DFT results

[rev-vdW-DF2] α-quartz SiO2(10-10) with 7.6 vicinal silanols per nm², band of the Si-O stretch of OH bonded to Si (mixed with the motion of the slab's own bonds; the higher in wavenumber of 2 such; 5 modes per cell), 1.3 nm² surface cell (remark: such values missed their lab check in r2SCAN+rVV10): intensity-weighted average harmonic wavenumber = 957 cm^-1
[rev-vdW-DF2] Si(100)-(2×1), with one Cl on each dimer atom, band of the Si-Cl stretch of Cl bonded to Si (mixed with the motion of the slab's own bonds; the higher in wavenumber of 2 such; one mode per cell), 1.2 nm² cell: harmonic normal-mode frequency = 567 cm^-1
[DFT-r2SCAN] β-silicon nitride, N-on-Si antisite (N_Si), charge +2, Cs symmetry, local vibrational mode: the 3rd highest of 4, mostly of atoms other than the defect's N, in a phonon gap (remark: its lab check passed, but had no case like this): mode frequency (harmonic) = 828 cm^-1, harmonic wavenumber after ¹⁴N → ¹⁵N isotopic substitution at the defect N atom = 827 cm^-1
[HSE06 at r2SCAN's lattice] monoclinic HfO2 (P21/c), N on O's site next to N on O's site, charge +2, at a 3-fold site of O, C1 symmetry, local vibrational mode: the only one, mainly a stretch of N-N (remark: its lab check passed, but had no case like this; the ground state's spin is unsure): mode frequency (harmonic) = 1512 cm^-1